{"compound": "PbZrO4", "space_group": "I41/a", "method": "AMSET without the carriers' screening of phonons (r²SCAN's bands fitted to HSE06's, with spin-orbit coupling)", "mobility of electrons at 900 K by AMSET [cm²/(V s)]": 6, "peak power factor with electrons at 900 K by AMSET [μW/(cm K²)]": 2.4, "Seebeck coefficient with 10¹⁹ electrons per cm³ at 900 K by AMSET [μV/K]": -334, "peak figure of merit with electrons at 900 K for an assumed lattice": 0.18, "mobility of electrons at 900 K by AMSET along the second-best axis [cm²/(V s)]": 7, "rate at which polar phonons scatter electrons in the pure crystal at 900 K [per ps]": 540.8}
{"compound": "Al4GeSb2Te", "space_group": "I-42m", "method": "AMSET without the carriers' screening of phonons (r²SCAN's bands fitted to HSE06's, with spin-orbit coupling)", "mobility of holes at 300 K by AMSET [cm²/(V s)]": 303, "peak power factor with holes at 300 K by AMSET [μW/(cm K²)]": 15.6, "Seebeck coefficient with 10¹⁹ holes per cm³ at 300 K by AMSET [μV/K]": 244, "peak figure of merit with holes at 300 K for an assumed lattice": 0.33, "mobility of holes at 300 K by AMSET along the second-best axis [cm²/(V s)]": 328, "rate at which polar phonons scatter holes in the pure crystal at 300 K [per ps]": 11.2}
{"compound": "CaGaGeH", "space_group": "P3m1", "method": "r²SCAN+rVV10", "energy of formation [eV/atom]": -0.5}
{"compound": "calcite LuBO3", "space_group": "R-3c", "system": "(01-12) surface", "method": "r²SCAN", "surface energy [J/m2]": 1.1}
{"compound": "In3AlN4", "space_group": "Cm", "method": "a fit to the RPA's screening (on r²SCAN's bands)", "inverse range of the screening [Å⁻¹]": 1.33}
{"compound": "Sr2LuPaO6", "space_group": "P21/c", "method": "HSE", "calculated band gap [eV]": 5.4}
{"compound": "Fe-Pt compound Fe7Pt6", "space_group": "R-3m", "system": "(10-11) surface", "method": "r²SCAN", "work function [eV]": 4.7}
{"compound": "Li2GeTe3", "space_group": "Cmc21", "method": "r²SCAN+rVV10", "net moment [μB/atom]": 0.0}
{"compound": "La4In4O11", "space_group": "P1", "system": "temperature: 900, bands: hse06, doping: 19", "method": "r²SCAN's bands fitted to HSE06's (with spin-orbit coupling)", "band gap of the bands used, in HSE06 with spin-orbit coupling, negative for an overlap [eV]": 2.04}
{"compound": "Sr-Au-Ga compound SrAuGa", "space_group": "Imm2", "system": "(011) surface", "method": "r²SCAN", "surface energy [J/m2]": 0.6}
{"compound": "Na2PO3", "space_group": "C2/m", "system": "(001) surface", "method": "r²SCAN", "surface energy [J/m2]": 0.4}
{"compound": "sodium gadolinium selenide NaGd2Se3", "space_group": "C2/m", "method": "HSE", "calculated band gap [eV]": 0.0}
{"compound": "alpha-Hf", "method": "r²SCAN", "depth of absorption at 30.4 nm by TDDFT [nm]": 5.7, "depth of absorption at 58.4 nm by TDDFT [nm]": 46.2, "reflectance at 30.4 nm by TDDFT [%]": 4.68, "reflectance at 58.4 nm by TDDFT [%]": 4.11}
{"compound": "Zr-Rh-In compound Zr5Rh2In4", "space_group": "Pbam", "method": "r²SCAN", "density [g/cm³]": 8.23, "energy above competing phases [meV/atom]": -37, "cohesive energy [eV/atom]": 5.09, "states at Fermi level [per eV per atom]": 0.27}
{"compound": "Cd3Te2S", "space_group": "Cc", "method": "HSE", "net moment [μB/atom]": 0.0}
{"compound": "Er-Zn compound ErZn2", "space_group": "Imma", "method": "r²SCAN with the coupling to phonons", "Sommerfeld coefficient γ in r2SCAN [mJ/(mol K²)]": 4.76}
{"compound": "CaBr2·2H2O", "space_group": "C2/m", "method": "r²SCAN+rVV10", "volume [Å³/atom]": 16}
{"compound": "NdCd4O(BO3)3", "space_group": "Cm", "system": "(111) surface", "method": "r²SCAN", "surface energy [J/m2]": 0.9}
{"compound": "Sc2RhAl", "space_group": "Fm-3m", "system": "(110) surface", "method": "r²SCAN", "work function [eV]": 3.3}
{"compound": "Hg-Pb compound Hg5Pb", "space_group": "Pmmn", "system": "(011) surface", "method": "r²SCAN+rVV10", "work function [eV]": 4.2}
{"compound": "corundum-type In2S3", "method": "Boltzmann equation in r²SCAN", "share of the lattice thermal conductivity that is tunnelling between modes at 300 K by the Boltzmann equation in r2SCAN [%]": 6.10, "ratio of the lattice thermal conductivity in r2SCAN at 300 K in the best direction to that in the worst": 1.27, "lattice thermal conductivity in r2SCAN at 300 K in the worst direction [W/(m K)]": 3.49, "mean width of the phonons, as a share of their frequency, in r2SCAN at 300 K [%]": 3.0, "mean lattice thermal conductivity at 300 K by the Boltzmann equation in r2SCAN [W/(m K)]": 3.81}
{"compound": "Ti-Mn-Fe compound TiMnFe4", "space_group": "P3m1", "method": "GGA-PBEsol", "phonon-limited resistivity at 300 K along the best direction [μΩ cm]": 19.50, "mean spin polarisation of a current that phonons alone scatter [%]": -57, "size of the mean spin polarisation of a current that phonons alone scatter [%]": 57, "largest spin polarisation along any direction of a current that phonons alone scatter [%]": 58}
{"compound": "lithium erbium iodide Li3ErI6", "space_group": "C2", "method": "r²SCAN+rVV10", "bulk modulus [GPa]": 17}
{"compound": "O3-NaScO2", "method": "HSE", "calculated band gap [eV]": 5.9}
{"compound": "cesium titanium iodide Cs2TiI6", "space_group": "Fm-3m", "method": "r²SCAN+rVV10", "volume [Å³/atom]": 41}
{"compound": "Sc3CO2", "space_group": "Immm", "method": "r²SCAN", "net moment [μB/atom]": 0.0}
{"compound": "ScTeSe", "space_group": "Cmcm", "method": "r²SCAN+rVV10", "net moment [μB/atom]": 0.0}
{"compound": "Ta-Be-Zn compound Ta2Be3Zn", "space_group": "P63/mmc", "system": "(11-20) surface", "method": "r²SCAN+rVV10", "surface energy [J/m2]": 2.9}
{"compound": "hafnium zirconium silicide Hf3Zr2Si4", "space_group": "P41212", "system": "(211) surface", "method": "r²SCAN", "surface energy [J/m2]": 2.1}
{"compound": "calcium bromide CaBr4", "space_group": "P-1", "method": "r²SCAN", "energy of formation [eV/atom]": -1.4}
{"compound": "MnSn2O6", "space_group": "P42/mnm", "method": "HSE", "calculated band gap [eV]": 2.5}
{"compound": "GaAlN2", "space_group": "P3m1", "method": "perturbation theory (r²SCAN)", "electronic permittivity, as AMSET was given it": 4.8}